| compound | system | functional | remark | result |
|---|---|---|---|---|
| non-crystalline In-Zn oxide of metal composition In:Zn = 1:1 | O atom (neighbours Zn at 1.96 Å (which has 5 O), Zn at 1.97 Å (4 O), Zn at 2.04 Å (4 O), In at 2.17 Å (6 O)), pristine, quenched model 2, 1 eV broadening, energies calibrated against the measured ZnO peak | r2SCAN with a full core hole | not checked against measurements; a learned potential made the glass | O K-edge absorption cross section at the 1st of 3 peaks 1.25 Mb; O K-edge absorption cross section at the 2nd of 3 peaks 0.81 Mb; peak absorption cross section σ$_{peak}$ at the oxygen K edge (3rd peak out of 3) 0.43 Mb |
| zinc-blende SiGe | Pd atom occupying a Si lattice site, ordered alloy, total magnetic moment 1 μB for q = +1 and 0 μB for q = 0 | r²SCAN | the same atoms are lower as another defect; the spin is unsure; from an extrapolated curve; such barriers missed their lab check, and real ones can be far lower | classical barrier for hole capture at charge state 0 (configuration-coordinate diagram) 0.01 eV |
| H$_2$S on unpassivated, bare Cu(110) | adsorbed as the whole molecule, 0.93 per square nanometre | RPBE | - | shortest S-Cu bond length between adsorbate and surface 2.40 angstrom |
| third transition state in the aqueous cleavage of the Si-O bond of Si(OH)3-OHf(OH)3 (a cluster model of a silicate of Hf) by HF | 3 further explicit waters, etchant at 1 mol/L, associative path; at this point: Si-O breaks | B3LYP-D4/C-PCM | - | Si(central)–O(leaving) bond length 2.569 angstrom; magnitude of the imaginary wavenumber 79 cm-1 |